Formula & Space group & System & lab value & Theory & Computed band-gap energy [eV] \\
\hline
IBr & P21/c & at 1 GPa & - & DD-r2SCANH & 1.98 \\
Al$_4$GePt & P4/mmm, no. 123 & - & - & optB88-vdW & 0.00 \\
GeNaP & P3m1, no. 156 & - & - & r²SCAN & 0.89 \\
α-O$_2$Te & P4$_1$2$_1$2, no. 92 & -1.2% [100] uniaxial strain & unstrained O2Te (α, P41212): optical gap 3.75 eV & r2SCAN+rVV10 & 3.43 \\